Zr4TiIn5 (P4/mmm), (110) surface, 6.5 Å film / HSE06 / work function φ: 4.0 eV
Pd7Cu5 (1 0 0) surface (C2/m), 10.8 Å thin film / HSE12s / electronic density of states near the Fermi level (within about 0.2 eV): 0.360 states/eV per atom
C15 TiCo2, tin substitutional on cobalt (Sn_Co), 1 out of 16 / PBEsol / electronic density of states near the Fermi level (within about 0.4 eV): 1.397 states/eV per atom
HfZrTiS3Se3 (R3) / MS2 / me*: 0.63 m_0
TiNiAl3 (Cmcm) / MACE-MPA-0 (machine-learned potential) (remark: doubtful: it relaxed to a cell whose proportions differ from the given one's by over 8%) / formation energy from the elements: -0.3 eV atom⁻¹
MgMnAu2 (1 1 0) surface (P4/mmm), 9.1 Å thin film / HSE06 / magnetic moment per atom: 1.2 Bohr magnetons per atom
VPtSe4, Nb substituting for V in a sheet, 1 in 6 / PBEsol (remark: doubtful) / work function φ: 4.6 eV
Au5In6Sb4 (P1), cadmium substitutional on indium (Cd_In) (site 5 of 6), 1 out of 12 / HSE06 / electronic density of states near the Fermi level (within about 0.4 eV): 0.314 states/eV per atom
SnGe5Si2 (I-4), Pb substituting for Sn, 1 in 5 / r²SCAN+rVV10 / substitution energy: 0.6 eV
Sn4PtS3Se7 (Cm), free-standing 2D crystal, layer number N = 1 / rVV10 (remark: doubtful) / me*: 0.47 m_0
RuSn (1 1 0) surface (Pm-3m), 18.1 Å thin film / r²SCAN+SOC / E_surf: 1.0 J/m²
Ac2CoSnO6 (C2/m), neutral vacant actinium site (Va_Ac), 30-atom supercell / PBEsol (remark: not the ground state; doubtful: the moment doesn't fit the electron count, so bands are partly filled on this k-mesh) / total magnetization of the cell: 11.57 μ_B / largest on-site spin moment: 2.766 μ_B